Calculated properties

When ruthenium cobalt nickel silicide (RuCo$_{2}$NiSi$_{8}$) (space group Cm, no. 8) is calculated with PBE, the cell volume per atom is 14 Å³/atom. We ran PBEsol+D3(BJ) on Mg2PI (space group R3m) and found that its cell volume per atom is 28 Å³/atom. When magnesium cadmium telluride (MgCdTe$_{2}$) (space group P3m1, no. 156) is calculated with PET-OMAD-S (machine-learned potential), the formation energy from the elements is -0.6 eV per atom. We ran HSE06@PBE on intermetallic LiBaBi (space group P-62m, no. 189) (+1% axial strain in the [0001] direction) and found that its theoretical E$_{g}$ is 1.1 eV. We ran PBE on magnesium cadmium mercury telluride (MgCdHg$_{2}$Te$_{4}$) (space group Pmm2, no. 25) (+0.75% axial strain in the [001] direction) and found that its cell volume per atom is 36 Å³/atom. When trigonal Te (space group P3121) (+1% biaxial strain in the (0001) plane) is calculated with r2SCAN, the strain energy per atom is 0.220 meV per atom and the average in-plane stress (σ$_{xx}$ + σ$_{yy}$)/2 (tensile > 0) is 0.152 GPa. When magnesium indium aluminum oxide (MgInAlO$_{4}$) (space group R3m, no. 160) (under 4.5 GPa) is calculated with PBEsol, the length of lattice vector a is 3.258 Å, the c is 24.95 Å, the density is 4.998 g/cm3, the mean nearest-neighbour distance is 1.927 Å, the shortest bond length from Mg to its first coordination sphere is 1.943 Å and the longest center-to-vertex distance in the Mg coordination polyhedron is 1.964 Å. When scandium indium gallium oxide (Sc$_{2}$InGaO$_{6}$) (space group Cm, no. 8) is calculated with PBEsol, the theoretical E$_{g}$ is 2.7 eV.